Computed values

Compound & Symmetry & Theory & Remark & Magnetic moment [μB/atom] \\
\hline
Gd2Re2B2C & C2/m & r²SCAN & the magnetic order is undecided & 0.00 \\
CsSb(CO$_{3}$)F$_{2}$ & P2$_{1}$ & r²SCAN & - & 0.00 \\
Zr$_{4}$C$_{3}$N & Pm$\bar{3}$m & r²SCAN & - & 0.00 \\
PdAu & I4$_{1}$/amd & r²SCAN & - & 0.00 \\